First-principles data

monoclinic ZrO2 (space group P21/c, no. 14), Nb_Zr, charge 0, spin 1/2, about C1 symmetry, nucleus: Nb with 7 O at 2.00 to 2.27 Å, part of the defect and with the most spin by DD-PBE0 on HSE06 geometries (remark: not checked against measurements) -> nuclear quadrupole coupling constant for niobium-93 125 MHz
m-HfO2, nearest-neighbor v_O–Nb_Hf pair, charge -3, spin 1, on the O site with 3 Hf at a mean 2.08 Å, about C1 symmetry, nucleus: Nb with 4 O at 2.10 to 2.24 Å and 1 Hf at 2.78 Å, part of the defect and with the most spin by PBEsol on HSE06 geometries (remark: not checked against measurements; the ground state is unsure) -> nuclear quadrupole coupling constant for niobium-93 -66.1 MHz